Calculated properties

amorphous SiO2 with 4.1 OH/nm², H2 adsorbed on a full inhibitor layer of butanoic acid (bound by nPrCOOH + OH* → C4H7O2* + H2O; 3.4 per nm²), A = 1.45 nm² per cell by transition-state theory on optB88-vdW//r2SCAN+rVV10 (remark: r2SCAN+rVV10 missed its lab check on layers' densities and losses; one patch of a glass that a learned potential made; the slab has a lower form) => Arrhenius E_des for intact molecular desorption at 250 °C 0.08 eV, common logarithm of k_des in s⁻¹ for the molecularly adsorbed species leaving intact at 150 °C 11.8, common logarithm of k_des in s⁻¹ for the molecularly adsorbed species leaving intact at 250 °C 12.0, common logarithm of k_des in s⁻¹ for the molecularly adsorbed species leaving intact at 350 °C 12.1, common logarithm of k_des in s⁻¹ for the molecularly adsorbed species leaving intact at 450 °C 12.2
Ru(0001), with a quarter layer of O in hcp hollows (2×2), MoCl5 adsorbed on a full inhibitor layer of (dimethylamino)trimethylsilane (bound by SiMe3(NMe2) → SiC3H9* + C2H6N*; 1.1 per nm²), 1.76 nm² cell by transition-state theory on rev-vdW-DF2//r2SCAN+rVV10 (remark: not checked against measurements; the inhibitors move aside, over an unknown barrier; with estimated vibrations) => Arrhenius E_des for intact molecular desorption at 400 °C 3.44 eV, common logarithm of k_des in s⁻¹ for the molecularly adsorbed species leaving intact at 250 °C -14.4, common logarithm of k_des in s⁻¹ for the molecularly adsorbed species leaving intact at 400 °C -7.0, common logarithm of k_des in s⁻¹ for the molecularly adsorbed species leaving intact at 550 °C -2.3
(-111) facet of monoclinic HfO2 bearing 2.3 terminal and 6.9 bridging chlorine atoms per square nanometer, bis(ethylbenzene)molybdenum adsorbed, A = 1.31 nm² per cell by transition-state theory on optB88-vdW//r2SCAN+rVV10 (remark: not checked against measurements; an electron probably moves on adsorption; includes the strain of a crowded layer) => Arrhenius E_des for intact molecular desorption at 250 °C 1.10 eV, common logarithm of k_des in s⁻¹ for the molecularly adsorbed species leaving intact at 150 °C 4.9, common logarithm of k_des in s⁻¹ for the molecularly adsorbed species leaving intact at 250 °C 7.4, common logarithm of k_des in s⁻¹ for the molecularly adsorbed species leaving intact at 350 °C 9.1, common logarithm of k_des in s⁻¹ for the molecularly adsorbed species leaving intact at 450 °C 10.3
pristine W(110), MoO2Br2 adsorbed on a full inhibitor layer of bis(dimethylamino)dimethylsilane (bound by SiMe2(NMe2)2 → SiC4H12N* + C2H6N*; 1.3 per nm²), less one molecule per cell,, A = 1.48 nm² per cell by transition-state theory on optB88-vdW//r2SCAN+rVV10 (remark: not checked against measurements; with estimated vibrations) => Arrhenius E_des for intact molecular desorption at 400 °C 3.97 eV, common logarithm of k_des in s⁻¹ for the molecularly adsorbed species leaving intact at 250 °C -19.1, common logarithm of k_des in s⁻¹ for the molecularly adsorbed species leaving intact at 400 °C -10.6, common logarithm of k_des in s⁻¹ for the molecularly adsorbed species leaving intact at 550 °C -5.2
bare TiN(100), tricarbonyl(trimethylenemethane)ruthenium adsorbed on a full inhibitor layer of CF3C2H4SH (bound by CF3C2H4SH → C3H4SF3* + ½ H2; 5.6 per nm²), less one molecule per cell,, 1.78 nm² cell by transition-state theory on optB88-vdW//r2SCAN+rVV10 (remark: not checked against measurements; its electronic state is in doubt; with estimated vibrations) => Arrhenius E_des for intact molecular desorption at 250 °C 0.66 eV, common logarithm of k_des in s⁻¹ for the molecularly adsorbed species leaving intact at 150 °C 9.6, common logarithm of k_des in s⁻¹ for the molecularly adsorbed species leaving intact at 250 °C 11.2, common logarithm of k_des in s⁻¹ for the molecularly adsorbed species leaving intact at 350 °C 12.2